Q: What does PBEsol on r2SCAN geometries give for vacancy-mediated migration of platinum in TiTaN₂ (I4₁/amd) (ordered alloy, substitutional on the N site, paired with a N vacancy) (remark: the same calculation in r2SCAN missed its lab check; diffusion in real samples may be far faster)?
A: The activation energy of diffusion with equilibrium vacancies (against N2) is 4.88 eV.

Q: What does r2SCAN give for the recoil ejection of SiBr3 from the surface of bare p(2×2) buckled-dimer (100) surface of silicon modified by adding 10.2 bromine atoms per square nanometer (SiBr₃ recoiling as a unit along the outward normal, bound to the surface by 1 Si–Si bond, its Si initially 1.15 Å below the uppermost atom, 1.18 nm² supercell at 0 K)?
A: The length of its Si-Si bond to the surface (before the kick) is 2.44 Å, the mean Si-Br bond length within the group (before the kick) is 2.22 Å and the total Bader charge of the group (before the kick) is -0.10 e.

Q: What does PBEsol ΔSCF on r2SCAN+rVV10 geometries give for a surface Ta atom (bonded to H and 5 N; 0.6 Å below the adsorbate-free surface's top heavy atom; one of 3 alike) beside intact adsorbed Si2H6 on distorted form of the adsorbate-free c-TaN(100) surface (areal coverage of 0.65 per square nanometer) (remark: its lab check passed, but had no case like this; the thin slab distorts; the surface is metastable, as it has a lower form; the slab is probably too thin, so it may be 0.4 eV off; at best metastable, as a reacted form is lower)?
A: The core-level Ta 4f7/2 binding-energy shift (relative to the substrate's own line) is -0.29 eV.

Q: What does r2SCAN give for the substitutional-interstitial Ti-C pair (Ti on the Rh site) in Rh (Fm3̄m) (supercell of 108 sites, pair distance 2.19 Å, 4 shared host neighbours, C with 5 neighbouring Rh) (remark: not checked against measurements)?
A: The binding energy (positive if they attract) is -0.046 eV.

Q: What does HSE06 ΔSCF on r2SCAN+rVV10 geometries give for a Cl atom (bonded to Al) of intact adsorbed AlCl3 on bare (1̄11) surface of monoclinic ZrO₂ (areal coverage of 0.75 per square nanometer) (remark: its lab check passed, but had no case like this; at best metastable, as a reacted form is lower)?
A: The core-level Cl 2p3/2 binding energy (from the vacuum level of the adsorbate-free surface, calibrated to one measured line) is 204.02 eV.

Q: What does HSE06 give for Sc on Hf's site next to Zr on Hf's site in monoclinic HfO2 (P21/c) (charge 0, spin 1/2, about C1 symmetry, nucleus: Zr with 7 O at 2.02 to 2.28 Å, part of the defect, 3.77 Å from the atom with the most spin) (remark: the isotropic part is numerically unsure by about 3 MHz; the isotropic part lacks core polarization)?
A: The principal ⁹¹Zr hyperfine value (smallest in size) is 0.24 MHz, the principal ⁹¹Zr hyperfine value (middle in size) is 0.47 MHz and the principal ⁹¹Zr hyperfine value (largest in size) is 0.55 MHz.

Task: estimate the harmonic transition-state theory on r2SCAN+rVV10//rev-vdW-DF2 result for the reaction RuO(EtCp)* → Ru(EtCp)* + O* on Ru(10-15) precovered with 11.8 O per nm² (1.35 nm² cell) (remark: the same calculation in rev-vdW-DF2 missed its lab check on clean surfaces' barriers; the layer rearranges into a higher form than its reference, and a lower one may exist; the search may have missed a lower arrangement of the layer; may be too fast, as any rise to the separated fragments isn't counted).
Answer: log10 of the forward rate constant in s⁻¹ (200 °C) 1.9, log10 of the forward rate constant in s⁻¹ (300 °C) 3.8 and log10 of the forward rate constant in s⁻¹ (400 °C) 5.1

Task: estimate the DD-PBE0 on HSE06 geometries result for the hydrogen interstitial paired with a silicon dopant on a lanthanum site in hexagonal La₂O₃ (P3̄m1) (charge +1, spin 1/2, about C1 symmetry, nucleus: O with 4 La at 2.32 to 2.43 Å, 4.6 Å from the atom with the most spin) (remark: this charge is never the stable one; probably depends on the cell's size).
Answer: isotropic ¹⁷O hyperfine coupling a -2.40 MHz, axial ¹⁷O hyperfine coupling b (A∥ = a + 2b) -4.24 MHz, quadrupole coupling eQVzz/h of ¹⁷O 0.98 MHz and net spin on the atom (in its Voronoi cell) 0.080 electrons

Q: What does HSE06 ΔSCF on r2SCAN geometries give for a copper dopant on an aluminum site in rhombohedral perovskite LaAlO₃ (charge +2, atom: Al with 6 O at 1.86 to 1.99 Å, 3.9 Å from the defect) (remark: such values missed their lab check, which had only other elements; the ground state's spin is unsure; less sure, as charge may have moved towards the hole)?
A: The core-level Al 2p binding-energy shift (relative to the perfect crystal) is 0.29 eV.

Task: estimate the HSE06 on r2SCAN geometries result for an O atom (bonded to 3 Ga; 2.81 Å from the defect) at an O vacancy holding two H (charge 0; as two H on metals; the missing O was bonded to 3 Ga; nearest metals Ga at 1.7 Å, Ga at 2.1 Å, Ga at 2.9 Å, Ga at 3.2 Å and Ga at 3.5 Å) in Ga₂O₃ with an amorphous structure (remark: such values missed their lab check; a learned potential made the glass).
Answer: quadrupole coupling C_Q of ¹⁷O 6.14 MHz

Task: estimate the harmonic transition-state theory on r2SCAN+rVV10//rev-vdW-DF2 result for the surface reaction H₂O* + F* ⟶ HF* + OH* on the Ir(100) slab (remark: the same calculation in rev-vdW-DF2 missed its lab check on barriers; a lower minimum lies just before the saddle).
Answer: log10 of the forward rate constant in s⁻¹ (200 °C, per site at unit coverages) 13.0, log10 of the forward rate constant in s⁻¹ (300 °C, per site at unit coverages) 12.7 and log10 of the forward rate constant in s⁻¹ (400 °C, per site at unit coverages) 12.4

Q: What does r2SCAN give for As substituting for Si at the metastable form of the coincidence interface of Si-terminated NiSi2(111) with N-terminated TiN(111) (solute substitution for Si at a distance of 1.2 Å from the interface plane, one solute per 0.88 nm², 7:12 surface-cell coincidence, 10.9° rotation, strain on TiN -2.8% and -2.8%) (remark: not checked against measurements; an idealized interface, with no sites tried inside the TiN; the clean interface may be only metastable)?
A: The segregation energy from a substitutional site in bulk NiSi2 (negative if bound) is -0.28 eV.